Relaxed structures from a DFT study of the reaction N-Ta(NMe2)4* + N2H4 → N-Ta(NMe2)3(NHNH2)* + HNMe2 (co-reactant's ligand exchange; following N-H* + Ta(NMe2)5 → N-Ta(NMe2)4* + HNMe2; the grafted Ta is bonded to one NH of the surface) on β-Si3N4(0001) with 6.0 NH2 and 6.0 NH per nm²

They can include metastable forms, forms that only their symmetry keeps from distorting, and reference structures, such as a clean host or a free molecule. Many lattices were held, and may come from another functional. Learned potentials proposed many of the starting structures, and made any amorphous part.

A slab (8 C, 72 H, 75 N, 45 Si and 1 Ta atoms), relaxed in r2SCAN+rVV10 with the first 60 atoms held:
201
Lattice="13.1581 0 0 -6.5791 11.3953 0 0 0 27.5" pbc="T T F"
H 10.907 0.976 6
H 6.859 1.361 6
H 1.971 1.461 6
H 4.328 4.775 6
H 0.28 5.159 6
H 8.55 5.26 6
H -2.251 8.573 6
H 6.859 8.958 6
H 1.971 9.058 6
H 4.546 1.866 6.36
H -0.657 2.727 6.36
H 9.268 3.005 6.359
H -2.033 5.664 6.36
H 5.922 6.525 6.36
H 2.69 6.803 6.359
H 4.546 9.463 6.36
H -0.657 10.323 6.36
H -3.89 10.602 6.359
N 8.772 0 7.197
Si 10.487 0.212 7.197
Si 7.731 1.378 7.197
Si 1.52 2.207 7.197
N -0.203 2.392 7.197
N 4.609 2.426 7.197
N 8.752 2.779 7.197
N 2.193 3.798 7.197
Si 3.908 4.011 7.197
Si 1.152 5.177 7.197
Si 8.099 6.006 7.197
N -1.97 6.225 7.197
N 6.376 6.19 7.197
N 2.173 6.577 7.197
N -4.386 7.597 7.197
Si -2.672 7.809 7.197
Si 7.731 8.975 7.197
Si 1.52 9.804 7.197
N -0.203 9.989 7.197
N 4.609 10.023 7.197
N -4.406 10.375 7.197
N 4.386 0 8.649
N 10.985 1.02 8.649
N 1.97 1.372 8.649
N 6.782 1.406 8.649
Si 5.059 1.591 8.649
Si -1.152 2.42 8.649
Si 9.251 3.586 8.649
N -2.193 3.798 8.649
N 4.406 4.818 8.649
N 0.203 5.205 8.649
N 8.549 5.171 8.649
Si -1.52 5.39 8.649
Si 5.427 6.218 8.649
Si 2.672 7.384 8.649
N 4.386 7.597 8.649
N -2.173 8.617 8.649
N 1.97 8.969 8.649
N 6.782 9.003 8.649
Si 5.059 9.188 8.649
Si -1.152 10.017 8.649
Si -3.908 11.183 8.649
Si 10.488 0.196 10.093
Si 7.74 1.389 10.1
Si 1.508 2.211 10.097
N -0.215 2.389 10.088
N 4.616 2.415 10.091
N 8.764 2.79 10.09
N 2.192 3.804 10.127
Si 3.912 3.998 10.099
Si 1.161 5.197 10.098
Si 8.082 6.007 10.101
N -1.964 6.21 10.091
N 6.355 6.193 10.098
N 2.174 6.608 10.112
N 8.769 7.597 10.13
Si -2.667 7.795 10.098
Si 7.735 8.987 10.099
Si 1.506 9.797 10.131
N -0.219 9.982 10.096
N 4.608 10.002 10.094
N -4.402 10.387 10.091
N 2.191 11.389 10.131
N 10.993 0.995 11.538
N 1.958 1.376 11.546
Si 5.081 1.587 11.549
Si -1.158 2.397 11.547
Si 9.256 3.603 11.547
N 0.218 5.222 11.546
Si -1.502 5.377 11.546
Si -1.172 10.006 11.549
Si -3.908 11.201 11.544
N 4.385 0.004 11.628
N 6.799 1.439 11.55
N -2.184 3.791 11.633
N 4.405 4.801 11.555
N 8.529 5.173 11.551
Si 5.406 6.207 11.557
Si 2.639 7.411 11.594
N -2.17 8.594 11.553
N 1.923 8.985 11.633
N 6.787 9.017 11.553
Si 5.063 9.174 11.554
N 4.368 7.591 11.666
N -0.152 2.397 12.923
N 4.561 2.445 12.929
N 8.773 2.74 12.931
N -2.029 6.231 12.926
N 6.413 6.216 12.94
N 4.533 10.039 12.927
N -0.198 10.052 12.941
N -4.39 10.318 12.925
Si 10.464 0.229 12.993
Si 7.727 1.395 13.017
Si 1.54 2.2 13.007
Si 3.899 4.012 13.009
Si 1.134 5.14 13.011
Si 8.109 6.001 13.014
N 2.14 6.537 12.993
Si -2.688 7.805 13.005
Si 7.732 8.962 13.004
Si 1.486 9.854 13.114
N 8.763 0.029 13.163
N 2.197 3.792 13.168
N 8.765 7.591 13.17
H 4.155 1.81 13.617
H 9.529 2.679 13.616
H -0.486 3.087 13.602
H -2.476 5.598 13.592
H 6.081 6.9 13.621
H 4.156 9.409 13.63
H -3.633 10.273 13.608
H -0.578 10.716 13.614
H 2.916 6.447 13.653
N 10.941 1.102 14.392
N 2.107 1.372 14.419
N 6.746 1.361 14.414
N 4.344 4.9 14.428
N 0.078 4.954 14.359
N 8.674 5.174 14.422
N -2.223 8.67 14.424
N 6.738 8.926 14.415
H 1.793 0.419 14.549
H 11.932 1.28 14.494
H 5.332 5.09 14.547
H -0.617 5.673 14.492
H 6.103 9.707 14.53
H 6.062 2.083 14.577
H 8.382 4.215 14.553
H 1.662 8.156 14.616
H -1.224 8.773 14.556
N 1.78 9.173 14.702
H 10.553 0.639 15.207
H 0.539 4.718 15.227
H 7.127 0.953 15.259
H 2.023 1.907 15.274
H 3.936 4.533 15.279
H 8.608 5.708 15.279
H -2.655 8.324 15.273
H 7.24 8.738 15.273
H 4.232 7.139 15.541
H 4.358 8.907 15.558
H -0.992 10.335 15.612
H 1.069 6.749 16.005
H -0.696 6.738 16.183
C 4.279 8.026 16.19
H 5.167 0.512 16.268
C -1.018 10.915 16.528
H 8.56 1.442 16.705
H 10.297 1.741 16.707
C 0.256 6.905 16.713
Ta 1.76 9.581 16.716
H 5.268 11.149 16.679
H 5.211 7.961 16.774
N 3.166 11.112 17.046
N 3.109 8.11 17.051
N 0.302 11.022 17.133
C 9.498 1.152 17.175
H -1.752 10.448 17.204
N 0.29 8.234 17.271
H 0.325 6.117 17.487
C 4.548 10.881 17.472
H 3.51 6.142 17.663
H 4.715 9.846 17.758
H -1.723 8.036 17.889
H 6.473 1.526 17.975
C 3.175 7.104 18.081
H 9.476 1.474 18.233
H 11.393 0.115 18.339
C 6.765 0.505 18.276
C -0.733 8.324 18.284
H 2.192 6.932 18.528
H -0.828 9.335 18.68
H 7.698 0.59 18.833
H 3.886 7.372 18.882
H 5.974 0.163 18.973
H -0.537 7.637 19.13
N 1.802 9.555 19.222
H 3.191 10.946 19.396
H 1.788 8.572 19.469
H 0.9 9.943 19.486
N 2.871 10.167 19.961
H 2.521 10.539 20.84

A slab (8 C, 72 H, 75 N, 45 Si and 1 Ta atoms), relaxed in r2SCAN+rVV10 with the first 60 atoms held:
201
Lattice="13.1581 0 0 -6.5791 11.3953 0 0 0 27.5" pbc="T T F"
H 10.907 0.976 6
H 6.859 1.361 6
H 1.971 1.461 6
H 4.328 4.775 6
H 0.28 5.159 6
H 8.55 5.26 6
H -2.251 8.573 6
H 6.859 8.958 6
H 1.971 9.058 6
H 4.546 1.866 6.36
H -0.657 2.727 6.36
H 9.268 3.005 6.359
H -2.033 5.664 6.36
H 5.922 6.525 6.36
H 2.69 6.803 6.359
H 4.546 9.463 6.36
H -0.657 10.323 6.36
H -3.89 10.602 6.359
N 8.772 0 7.197
Si 10.487 0.212 7.197
Si 7.731 1.378 7.197
Si 1.52 2.207 7.197
N -0.203 2.392 7.197
N 4.609 2.426 7.197
N 8.752 2.779 7.197
N 2.193 3.798 7.197
Si 3.908 4.011 7.197
Si 1.152 5.177 7.197
Si 8.099 6.006 7.197
N -1.97 6.225 7.197
N 6.376 6.19 7.197
N 2.173 6.577 7.197
N -4.386 7.597 7.197
Si -2.672 7.809 7.197
Si 7.731 8.975 7.197
Si 1.52 9.804 7.197
N -0.203 9.989 7.197
N 4.609 10.023 7.197
N -4.406 10.375 7.197
N 4.386 0 8.649
N 10.985 1.02 8.649
N 1.97 1.372 8.649
N 6.782 1.406 8.649
Si 5.059 1.591 8.649
Si -1.152 2.42 8.649
Si 9.251 3.586 8.649
N -2.193 3.798 8.649
N 4.406 4.818 8.649
N 0.203 5.205 8.649
N 8.549 5.171 8.649
Si -1.52 5.39 8.649
Si 5.427 6.218 8.649
Si 2.672 7.384 8.649
N 4.386 7.597 8.649
N -2.173 8.617 8.649
N 1.97 8.969 8.649
N 6.782 9.003 8.649
Si 5.059 9.188 8.649
Si -1.152 10.017 8.649
Si -3.908 11.183 8.649
Si 10.487 0.196 10.09
Si 7.741 1.386 10.099
Si 1.509 2.211 10.097
N -0.213 2.393 10.084
N 4.613 2.412 10.09
N 8.762 2.789 10.088
N 2.192 3.804 10.129
Si 3.912 3.997 10.099
Si 1.161 5.199 10.1
Si 8.079 6.007 10.1
N -1.963 6.211 10.091
N 6.353 6.195 10.099
N 2.174 6.61 10.115
N 8.769 7.597 10.129
Si -2.667 7.795 10.095
Si 7.733 8.986 10.099
Si 1.509 9.794 10.141
N -0.217 9.976 10.1
N 4.605 10.002 10.094
N -4.401 10.384 10.089
N 2.191 11.388 10.131
N 10.989 1.006 11.524
N 1.963 1.371 11.542
N 6.796 1.431 11.547
Si 5.079 1.574 11.542
Si -1.159 2.403 11.539
Si 9.254 3.603 11.543
N 8.522 5.17 11.549
Si -1.502 5.381 11.549
N 6.779 9.016 11.549
Si -3.907 11.193 11.544
N -2.185 3.797 11.63
N 4.406 4.798 11.556
N 0.218 5.227 11.551
Si 5.4 6.209 11.558
Si 2.638 7.414 11.6
N -2.168 8.59 11.551
N 1.924 8.987 11.65
Si 5.057 9.184 11.559
Si -1.16 9.997 11.559
N -2.191 11.385 11.631
N 4.366 7.597 11.674
N -0.144 2.41 12.908
N 4.553 2.426 12.917
N 8.769 2.746 12.925
N -2.038 6.232 12.933
N 6.4 6.21 12.945
N 4.543 10.068 12.933
N -4.402 10.314 12.922
Si 10.458 0.256 12.986
Si 7.727 1.399 13.013
Si 1.544 2.196 13.003
Si 3.904 3.995 13.004
Si 1.14 5.137 13.013
Si 8.095 5.993 13.011
N 2.148 6.529 12.995
Si -2.715 7.801 12.989
Si 7.719 8.96 13
N -0.189 10.043 12.967
N 8.761 0.034 13.17
N 2.201 3.787 13.171
N 8.745 7.582 13.158
Si 1.505 9.842 13.163
H 4.162 1.794 13.615
H 9.537 2.662 13.597
H -0.473 3.106 13.581
H -2.506 5.596 13.582
H 6.077 6.905 13.62
H 4.154 9.453 13.643
H -3.643 10.251 13.602
H -0.554 10.744 13.614
H 2.919 6.452 13.661
N 10.921 1.2 14.342
N 2.098 1.363 14.417
N 6.749 1.388 14.418
H 11.912 1.384 14.424
N 4.385 4.833 14.436
N 0.081 4.952 14.361
N 8.67 5.174 14.421
N -2.277 8.719 14.373
N 6.723 8.919 14.41
H -1.297 8.972 14.393
H 1.786 0.408 14.536
H 8.403 4.206 14.544
H 5.37 5.06 14.505
H -0.647 5.639 14.486
H 6.091 9.702 14.526
H 6.101 2.144 14.582
H 1.708 8.182 14.707
N 1.851 9.195 14.761
H 10.553 0.742 15.173
H 0.526 4.693 15.23
H 4.121 8.22 15.219
H 7.179 1.021 15.26
H 2 1.892 15.274
H 4.06 4.377 15.281
H 8.589 5.701 15.281
H -2.604 8.363 15.261
H 7.231 8.736 15.266
H -1.206 11.348 15.695
H 3.771 6.593 15.799
H -0.357 7.236 15.813
H -0.667 9.672 15.843
C 4.11 7.591 16.107
H 1.261 6.643 16.202
C -0.818 10.594 16.392
H 12.222 0.092 16.513
H 5.151 7.482 16.452
C 0.291 6.902 16.627
H 5.182 9.776 16.569
Ta 2.1 9.776 16.823
N 3.582 11.128 16.797
H 8.994 1.487 16.924
H 10.735 1.757 16.975
C 4.978 10.755 16.996
N 0.44 10.995 16.996
H -0.156 6.007 17.085
N 3.271 8.145 17.156
H -1.595 10.426 17.152
C 9.933 1.082 17.302
H 6.317 1.525 17.491
N 0.459 7.99 17.585
H -1.613 8.334 17.67
C 6.743 0.631 17.976
H 3.003 6.256 18.071
H 5.221 10.712 18.067
C 3.374 7.272 18.303
H 1.166 7.714 18.258
H 9.909 1.102 18.403
C -0.773 8.202 18.352
H 7.638 0.927 18.519
H 4.422 7.156 18.616
H 5.991 0.293 18.713
N 2.064 9.95 18.9
H -0.993 7.342 18.999
H -0.682 9.099 18.968
H 2.822 7.669 19.156
H 1.221 10.166 19.425
N 3.227 10.005 19.734
H 3.342 10.949 20.096
H 3.109 9.403 20.547

A slab (8 C, 72 H, 75 N, 45 Si and 1 Ta atoms), relaxed in r2SCAN+rVV10 with the first 60 atoms held:
201
Lattice="13.1581 0 0 -6.5791 11.3953 0 0 0 27.5" pbc="T T F"
H 10.907 0.976 6
H 6.859 1.361 6
H 1.971 1.461 6
H 4.328 4.775 6
H 0.28 5.159 6
H 8.55 5.26 6
H -2.251 8.573 6
H 6.859 8.958 6
H 1.971 9.058 6
H 4.546 1.866 6.36
H -0.657 2.727 6.36
H 9.268 3.005 6.359
H -2.033 5.664 6.36
H 5.922 6.525 6.36
H 2.69 6.803 6.359
H 4.546 9.463 6.36
H -0.657 10.323 6.36
H -3.89 10.602 6.359
N 8.772 0 7.197
Si 10.487 0.212 7.197
Si 7.731 1.378 7.197
Si 1.52 2.207 7.197
N -0.203 2.392 7.197
N 4.609 2.426 7.197
N 8.752 2.779 7.197
N 2.193 3.798 7.197
Si 3.908 4.011 7.197
Si 1.152 5.177 7.197
Si 8.099 6.006 7.197
N -1.97 6.225 7.197
N 6.376 6.19 7.197
N 2.173 6.577 7.197
N -4.386 7.597 7.197
Si -2.672 7.809 7.197
Si 7.731 8.975 7.197
Si 1.52 9.804 7.197
N -0.203 9.989 7.197
N 4.609 10.023 7.197
N -4.406 10.375 7.197
N 4.386 0 8.649
N 10.985 1.02 8.649
N 1.97 1.372 8.649
N 6.782 1.406 8.649
Si 5.059 1.591 8.649
Si -1.152 2.42 8.649
Si 9.251 3.586 8.649
N -2.193 3.798 8.649
N 4.406 4.818 8.649
N 0.203 5.205 8.649
N 8.549 5.171 8.649
Si -1.52 5.39 8.649
Si 5.427 6.218 8.649
Si 2.672 7.384 8.649
N 4.386 7.597 8.649
N -2.173 8.617 8.649
N 1.97 8.969 8.649
N 6.782 9.003 8.649
Si 5.059 9.188 8.649
Si -1.152 10.017 8.649
Si -3.908 11.183 8.649
Si 10.488 0.198 10.095
Si 7.739 1.385 10.099
Si 1.507 2.207 10.1
N -0.215 2.391 10.089
N 4.615 2.412 10.095
N 8.76 2.788 10.09
N 2.193 3.8 10.13
Si 3.912 3.997 10.099
Si 1.16 5.192 10.097
Si 8.084 6.006 10.101
N -1.966 6.212 10.091
N 6.356 6.193 10.097
N 2.18 6.597 10.102
N 8.771 7.597 10.132
Si -2.665 7.799 10.1
Si 7.736 8.987 10.097
Si 1.508 9.797 10.126
N -0.218 9.981 10.099
N 4.611 10.005 10.096
N -4.398 10.386 10.092
N 2.192 11.39 10.13
N 10.989 1.006 11.536
N 6.793 1.419 11.549
Si -1.162 2.407 11.547
N 0.211 5.213 11.54
Si -1.508 5.382 11.549
N 6.785 9.013 11.546
N 1.959 1.371 11.551
Si 5.077 1.582 11.553
Si 9.247 3.596 11.55
N 10.965 3.796 11.64
N 4.406 4.804 11.555
N 8.526 5.168 11.551
Si 5.409 6.21 11.555
Si 2.65 7.407 11.573
N -2.167 8.597 11.555
N 1.943 8.979 11.606
Si 5.064 9.188 11.562
Si -1.152 9.999 11.565
Si -3.905 11.193 11.552
N -2.188 11.389 11.648
N 4.376 7.598 11.675
N -0.154 2.413 12.925
N 4.561 2.448 12.934
N 8.75 2.73 12.931
N -2.026 6.246 12.93
N 6.416 6.206 12.94
N 2.151 6.507 12.945
N 4.554 10.07 12.942
N -4.405 10.314 12.93
Si 10.459 0.253 13
Si 7.723 1.367 13.011
Si 1.537 2.196 13.014
Si 3.89 4.016 13.004
Si 1.128 5.136 13.002
Si 8.113 5.992 13.015
Si -2.694 7.815 13.007
Si 7.728 8.95 12.991
N -0.163 10.02 12.962
Si 1.538 9.802 13.12
N 8.766 0.007 13.172
N 2.193 3.789 13.178
N 8.76 7.583 13.164
H 4.146 1.814 13.618
H 9.518 2.652 13.603
H -0.479 3.116 13.593
H -2.448 5.61 13.607
H 2.888 6.47 13.645
H 6.091 6.9 13.612
H 4.119 9.455 13.628
H -3.643 10.249 13.609
H -0.511 10.732 13.606
N 10.869 1.209 14.369
N 6.725 1.316 14.414
N 2.099 1.368 14.425
N 4.38 4.891 14.44
N 0.083 5.004 14.362
N 8.672 5.172 14.426
N -2.279 8.73 14.407
N 6.708 8.914 14.391
H 1.802 0.409 14.545
H 11.845 1.442 14.494
H 5.39 5.011 14.473
H -0.572 5.76 14.507
H 1.63 8.034 14.463
H -1.302 8.964 14.513
H 6.161 9.761 14.499
H 6.071 2.072 14.562
H 8.416 4.204 14.561
N 1.952 8.998 14.607
H 10.472 0.797 15.205
H 0.566 4.779 15.22
H 4.883 8.207 15.171
H 7.222 1.071 15.26
H 1.993 1.895 15.283
H 4.061 4.399 15.27
H 8.65 5.704 15.286
H -2.673 8.388 15.274
H 7.207 8.71 15.251
H 3.957 6.887 15.402
H -0.157 10.141 15.556
N 4.339 7.709 15.885
H 5.639 11.154 15.93
H -0.281 7.579 15.979
H 2.165 5.055 16.278
H 5.622 6.326 16.607
C -0.317 10.307 16.616
H -0.21 5.993 16.745
Ta 2.469 8.95 16.677
H 5.685 9.55 16.706
C 0.17 7.019 16.806
N 1.626 7.057 16.757
N 3.807 10.528 16.801
C 5.263 10.551 16.77
H -0.569 11.367 16.767
N 5.328 7.269 16.85
H -1.191 9.725 16.947
H 10.51 1.231 17.12
C 2.207 5.784 17.108
H 8.88 0.551 17.283
H 3.259 5.89 17.385
N 0.866 9.936 17.369
C 9.936 0.359 17.468
H 4.838 7.236 17.743
H -0.228 7.449 17.742
H 5.675 11.016 17.68
H 1.702 5.315 17.966
H 10.09 0.306 18.559
N 3.084 8.476 18.631
H 4.837 9.645 18.824
C 0.653 10.304 18.761
H 0.393 11.371 18.837
H 1.42 7.249 19.085
H -0.189 9.739 19.192
C 4.137 9.081 19.428
H 1.542 10.12 19.358
C 2.345 7.604 19.532
H 2.939 6.732 19.853
H 4.709 8.314 19.978
H 3.726 9.756 20.202
H 2.082 8.147 20.455

A slab (8 C, 72 H, 75 N, 45 Si and 1 Ta atoms), relaxed in r2SCAN+rVV10 with the first 60 atoms held:
201
Lattice="13.1581 0 0 -6.5791 11.3953 0 0 0 27.5" pbc="T T F"
H 10.907 0.976 6
H 6.859 1.361 6
H 1.971 1.461 6
H 4.328 4.775 6
H 0.28 5.159 6
H 8.55 5.26 6
H -2.251 8.573 6
H 6.859 8.958 6
H 1.971 9.058 6
H 4.546 1.866 6.36
H -0.657 2.727 6.36
H 9.268 3.005 6.359
H -2.033 5.664 6.36
H 5.922 6.525 6.36
H 2.69 6.803 6.359
H 4.546 9.463 6.36
H -0.657 10.323 6.36
H -3.89 10.602 6.359
N 8.772 0 7.197
Si 10.487 0.212 7.197
Si 7.731 1.378 7.197
Si 1.52 2.207 7.197
N -0.203 2.392 7.197
N 4.609 2.426 7.197
N 8.752 2.779 7.197
N 2.193 3.798 7.197
Si 3.908 4.011 7.197
Si 1.152 5.177 7.197
Si 8.099 6.006 7.197
N -1.97 6.225 7.197
N 6.376 6.19 7.197
N 2.173 6.577 7.197
N -4.386 7.597 7.197
Si -2.672 7.809 7.197
Si 7.731 8.975 7.197
Si 1.52 9.804 7.197
N -0.203 9.989 7.197
N 4.609 10.023 7.197
N -4.406 10.375 7.197
N 4.386 0 8.649
N 10.985 1.02 8.649
N 1.97 1.372 8.649
N 6.782 1.406 8.649
Si 5.059 1.591 8.649
Si -1.152 2.42 8.649
Si 9.251 3.586 8.649
N -2.193 3.798 8.649
N 4.406 4.818 8.649
N 0.203 5.205 8.649
N 8.549 5.171 8.649
Si -1.52 5.39 8.649
Si 5.427 6.218 8.649
Si 2.672 7.384 8.649
N 4.386 7.597 8.649
N -2.173 8.617 8.649
N 1.97 8.969 8.649
N 6.782 9.003 8.649
Si 5.059 9.188 8.649
Si -1.152 10.017 8.649
Si -3.908 11.183 8.649
Si 10.489 0.198 10.095
Si 7.739 1.385 10.099
Si 1.507 2.207 10.1
N -0.216 2.39 10.09
N 4.616 2.413 10.095
N 8.76 2.788 10.089
N 2.193 3.799 10.129
Si 3.913 3.997 10.1
Si 1.16 5.191 10.096
Si 8.083 6.006 10.101
N -1.967 6.212 10.091
N 6.356 6.194 10.098
N 2.179 6.597 10.1
N -4.388 7.598 10.132
Si -2.664 7.799 10.1
Si 7.736 8.987 10.097
Si 1.509 9.797 10.127
N -0.217 9.982 10.098
N 4.611 10.005 10.096
N -4.399 10.386 10.092
N 2.193 11.39 10.129
N 10.993 1.001 11.539
N 6.795 1.418 11.549
Si -1.161 2.405 11.548
Si 9.246 3.596 11.55
N 0.21 5.211 11.538
Si -1.508 5.379 11.547
N 6.783 9.015 11.55
Si -3.902 11.196 11.55
N 1.959 1.37 11.55
Si 5.079 1.586 11.554
N 10.965 3.794 11.639
N 4.406 4.803 11.554
N 8.526 5.168 11.551
Si 5.408 6.209 11.556
Si 2.647 7.406 11.572
N -2.164 8.598 11.555
N 1.942 8.979 11.607
Si 5.06 9.186 11.561
Si -1.151 10.001 11.564
N -2.185 11.392 11.647
N 4.374 7.597 11.674
N -0.152 2.413 12.926
N 4.566 2.454 12.935
N 8.752 2.728 12.929
N -2.025 6.242 12.928
N 6.42 6.213 12.936
N 2.147 6.509 12.944
N -4.393 10.31 12.926
Si 10.46 0.249 13.002
Si 7.725 1.366 13.011
Si 1.54 2.198 13.013
Si 3.893 4.02 13.01
Si 1.127 5.136 13.001
Si 8.115 5.992 13.016
Si -2.688 7.812 13.006
Si 7.738 8.948 12.985
N -0.164 10.022 12.963
N 4.554 10.06 12.951
Si 1.537 9.799 13.124
N 8.767 0.003 13.173
N 2.193 3.789 13.174
N 8.766 7.583 13.167
H 4.16 1.82 13.625
H 9.518 2.655 13.605
H -0.477 3.117 13.593
H -2.446 5.606 13.607
H 2.899 6.447 13.628
H 6.079 6.873 13.631
H 4.078 9.445 13.612
H -3.627 10.243 13.6
H -0.51 10.737 13.605
N 10.873 1.206 14.371
N 6.727 1.316 14.415
N 2.102 1.365 14.419
N 4.348 4.92 14.428
N 0.084 5.007 14.364
N 8.675 5.168 14.423
N -2.272 8.723 14.409
N 6.742 8.958 14.419
H 6.131 9.773 14.407
H 1.808 0.404 14.533
H 11.846 1.447 14.493
H 5.346 5.058 14.544
H -0.567 5.766 14.509
H 1.647 8.028 14.46
H -1.294 8.961 14.502
H 6.083 2.08 14.567
H 8.401 4.205 14.557
N 1.955 8.996 14.609
H 10.474 0.799 15.209
H 0.574 4.789 15.221
H 4.864 8.278 15.219
H 7.346 9.022 15.235
H 7.225 1.066 15.26
H 2.008 1.885 15.282
H 3.958 4.53 15.28
H 8.645 5.696 15.285
H 3.955 6.931 15.31
H -2.641 8.352 15.276
H -0.154 10.115 15.54
N 4.313 7.71 15.873
H 5.637 11.159 15.928
H -0.293 7.563 16.03
H 2.109 5.038 16.347
H 6.184 7.25 16.454
C -0.329 10.291 16.596
Ta 2.456 8.944 16.694
H 5.686 9.559 16.689
H -0.595 11.349 16.733
H -0.193 5.97 16.781
C 0.171 7.001 16.849
N 1.627 7.058 16.788
N 5.241 7.095 16.804
N 3.806 10.527 16.801
C 5.258 10.557 16.768
H -1.201 9.703 16.923
H 10.517 1.228 17.135
C 2.226 5.793 17.146
H 8.881 0.559 17.262
H 3.296 5.9 17.336
N 0.85 9.941 17.364
C 9.932 0.358 17.468
H 5.134 7.592 17.684
H 5.679 11.013 17.679
H -0.225 7.416 17.792
H 1.772 5.359 18.05
H 10.06 0.301 18.562
N 3.07 8.525 18.653
C 0.621 10.327 18.749
H 6.941 0 18.807
H 4.777 9.758 18.858
H 1.429 7.269 19.116
H -0.226 9.77 19.178
C 4.122 9.13 19.449
H 1.504 10.149 19.358
C 2.355 7.632 19.554
H 2.968 6.765 19.852
H 4.739 8.359 19.945
H 3.71 9.747 20.268
H 2.098 8.161 20.486
